Pd2Cu3Zn (C2/m) was studied in DFT-r2SCAN, where its resistivity times mean free path along worst axis equals 15.0 ×10⁻¹⁶ Ω m².
BiInO₂ (P6₃/mmc) was studied in DFT-r2SCAN, where its electrons per atom (filled shells, Bi 6s) equals 1.9, its band centre from the Fermi level (filled shells, Bi 6s) equals -10.82 eV, its electrons per atom (filled shells, Bi 6p) equals 2.4, its band centre from the Fermi level (filled shells, Bi 6p) equals -3.48 eV, its electrons per atom (filled shells, In 5s) equals 0.6 and its band centre from the Fermi level (filled shells, In 5s) equals -6.87 eV.
LaYSc2 (Cmmm) was studied in DFT-r2SCAN, where its nearest neighbours (La–Sc) equals 3.41 Å and its nearest neighbours (Y–Sc) equals 3.41 Å.
Ti2P (P-62m) was studied in DFT-r2SCAN, where its interband ε2 (0.5 eV) equals 47, its interband ε2 (0.75 eV) equals 41, its interband ε2 (1 eV) equals 35, its interband ε2 (1.25 eV) equals 47, its interband ε2 (1.5 eV) equals 47 and its interband ε2 (2 eV) equals 22.